| formula | space group | method | formation energy per atom [eV atom⁻¹] | measured |
|---|---|---|---|---|
| MgO6TeTi | P4_2nm | PBE0 | -2.17 | - |
| Mg23N16Pt | P1 | r²SCANh | -0.82 | - |
| HTc3 | P6_3/mmc | PBEsol | -0.10 | - |
| Al3CoO10Si2 | Pca2_1 | r2SCAN | -2.85 | - |
| CsLa2Y2Te5 | R-3m | r²SCAN+rVV10 | -1.70 | - |
| Al2Cu2O5Se2Sr3 | I4/mmm | r2SCAN | -2.44 | - |
| B12C2Mg | C2/c | r2SCAN | -0.19 | - |
| As4Ga2GeZn | I-42m | r2SCAN | -0.34 | - |
| CaCe3Co4Si4 | P4mm | r2SCAN | -0.58 | - |
| Ag2GeMg7Te10 | P2 | r²SCAN+rVV10 | -0.69 | - |
| GeNi8Si12Zn3 | F-43m | r2SCAN | -0.33 | - |
| CaKO4Sb | Pbcn | r2SCAN | -2.21 | - |
| Pt3Si | Pnma | r2SCAN | -0.53 | Pt3Si (phase not stated): formation enthalpy -211 kJ/mol (298 K) |
| CuGa3P2Se2 | P-4m2 | r2SCAN | -0.54 | - |
| ZrPt12 | I4/mmm | r2SCAN | -0.13 | - |
| Cd2WZr2 | I4/mmm | r2SCAN | -0.02 | - |
| Ag2CuHf2NaO6 | C2/m | r2SCAN | -2.23 | - |
| CuPt | P-6m2 | r2SCAN | -0.16 | - |
| C12Sc3V11 | C2/m | r2SCAN | -0.57 | - |
| As5Co8Ge3 | Pm | r2SCAN | -0.18 | - |
| HfO3Tl2 | P2_1 | r²SCAN+rVV10 | -2.14 | - |
| C4Ti3W | Pm-3m | r2SCAN | -0.78 | - |
| GdYSiO5 | P21/c | HSE06 | -3.46 | - |
| MnO6Pt2 | Pnnm | r²SCAN+U | -1.08 | - |
| Ge6SiSn | R3m | r²SCAN+rVV10 | 0.05 | - |
| In2N7Ti6 | P-3m1 | r2SCAN | -1.55 | - |
| C3NbSnYZr2 | P6_3mc | r2SCAN | -0.81 | - |
| O49Ta2Ti22 | Pm | r²SCAN+U | -3.26 | - |
| Ge4ScTe2 | R-3m | r2SCAN | -0.48 | - |
| Cr7O12Rb3 | C2/m | r2SCAN | -2.26 | - |
| Ga2O5Zr | Cmcm | r2SCAN | -2.61 | - |
| HgNa2Te | Fm-3m | r²SCAN+rVV10 | -0.77 | - |